DFT results

| compound | system | theory | remark | core-level O 1s binding-energy shift (relative to the mean line inside the amorphous HfO2 without the defect) [eV] |
|---|---|---|---|---|
| amorphous HfO₂ on single-layer WSe₂ | O atom (bonded to 2 Hf at 1.94 to 1.97 Å with an angle of 110°; 3.3 Å from the defect's centre; 1.3 Å into the amorphous HfO2 from the interface) at an O vacancy (charge 0; 4.2 Å into the amorphous HfO2 from the interface) in a stack | r2SCAN ΔSCF on HSE06+D3(BJ) geometries | atoms' shifts narrowly missed their lab check; one small model of the interface | -1.34 |